Simulation summary

[r²SCAN] Ta4TiV3Fe4 in P2/m: bulk modulus = 234 GPa
[GGA-PBEsol] Ca₃Al₂Ge₄ in C2/m, no. 12: bulk modulus = 56 GPa
[r²SCAN] CrCo₅ in Cm, no. 8 (remark: doubtful): bulk modulus = 176 GPa
[GGA-PBEsol] ordered Ta₀.₈Nb₀.₂ in I4/m, no. 87: bulk modulus = 203 GPa
[MACE-MPA-0 (machine-learned potential)] V₂Co₂Zn in P4/mbm, no. 127: bulk modulus = 165 GPa
[PET-MAD-S 1.6 (machine-learned potential)] RaZnPF in P4/nmm, no. 129: bulk modulus = 51 GPa
[MACE-MPA-0 (machine-learned potential)] Co₄Cu in P6̄m2, no. 187: bulk modulus = 180 GPa
[EAM (force field)] Fe₃CoPtNi₅ in Pm, no. 6: bulk modulus = 166 GPa
[r²SCAN] Co4ZnGa3 in P4/mmm: bulk modulus = 198 GPa
[GGA-PBEsol] Y3Rh2NiIn3 in P-62m: bulk modulus = 105 GPa
[r²SCAN] ScHfRuIr in Imm2, no. 44: bulk modulus = 195 GPa
[r²SCAN] Hf3TiRh4Si4 in Pm: bulk modulus = 202 GPa
[PET-OMat-S (machine-learned potential)] Hf₂Nb₄C₃ in C2/m, no. 12: bulk modulus = 174 GPa
[PET-OMAD-S (machine-learned potential)] MoW3Ru10Cu2 in Imm2: bulk modulus = 292 GPa
[MACE-MPA-0 (machine-learned potential)] Na₆TeSeH₂ in Fm3̄m, no. 225: bulk modulus = 24 GPa
[PET-OMat-S (machine-learned potential)] Ag3AsSe4 in Pmn21: bulk modulus = 38 GPa